Calculated properties

| formula | space group | system | theory | volume per atom [Å³/atom] |
|---|---|---|---|---|
| CIn$_2$O | R-3m | biaxial ε$_∥$ = +1.6%, (0001) plane | PET-MAD-S 1.6 (machine-learned potential) | 15.1 |